Formula, Space group, System, Theory, Remark, Result
charge-compensated Sr-doped tetragonal ZrO₂ (P42/nmc) with Sr on 3.12% of cation sites and vacancies on 1.56% of O sites, -, "epitaxial constraint: polar phase (111), biaxial strain +1%, orientation of lowest energy for this phase, 1 SQS, Zr₃₁SrO₆₃", PBEsol, "the same calculation in r2SCAN+rVV10 missed its lab check; the tetragonal cell is distorted, and is tetragonal only on average", "mean static permittivity (at fixed strain) 39.4; static permittivity normal to the film (at fixed strain, with its fourfold axis at about 55° to the film's normal) 36.4; lowest principal static permittivity (at fixed strain) 23.9; middle principal static permittivity (at fixed strain) 46.4; highest principal static permittivity (at fixed strain) 48.0"
monoclinic HfO2, P21/c, "Sc on Hf's site, charge 0, spin 1/2, about C1 symmetry, nucleus: Hf with 7 O at 2.04 to 2.23 Å, 2.23 Å from the atom with the most spin", HSE06, "a lower, rearranged state exists; the isotropic part lacks core polarization", principal ¹⁷⁷Hf hyperfine value (smallest in size) -13.4 MHz; principal ¹⁷⁷Hf hyperfine value (middle in size) -14.2 MHz; principal ¹⁷⁷Hf hyperfine value (largest in size) -15.8 MHz